DFT results

SevenNet-l3i5 (machine-learned potential) predicts that NbZr₃O₈ (space group I4/mmm) has a volume of 11.3 Å³ per atom.
r²SCAN predicts that Mg₃CdCu₄O₈ (space group Amm2) has a theoretical bandgap energy of 0.00 eV.